Ca2Pd2Bi in No. 15; MS-PBEl (remark: doubtful: it includes the strain energy of another functional's geometry); energy of formation: -0.73 eV/atom
V4AuCuC2 in P-6m2, (11-20) surface, 4.3 Å film; DFT-PBEsol; surface energy: 2.75 J/m2
α-tantalum hemicarbide; HSEsol; density of states within about 0.4 eV of the Fermi level: 0.199 states/eV per atom
(010) K2BaCd2Te4 surface in No. 12, 6.9 Å thick; DFT-PBEsol; ionization energy: 3.29 eV
Re3As7 in No. 229, Sb_As center (next to 1 As and 3 Re), 1 out of 28; DFT-r2SCAN; density of states within about 0.4 eV of the Fermi level: 0.456 states/eV per atom
(100) PdCuIn4 surface in No. 97, 6.6 Å thick; r2SCAN+SOC (remark: doubtful); density of states within about 0.2 eV of the Fermi level: 0.426 states/eV per atom
ZnW17N18 in No. 160; N12 (remark: doubtful: the average over energy may be far from the value at the Fermi level itself, and can even change the other way); density of states within about 0.4 eV of the Fermi level: 0.461 states/eV per atom
Pt2Cu, (0001) film, about 13 Å thick; DFT-PBEsol; calculated band gap: 0.00 eV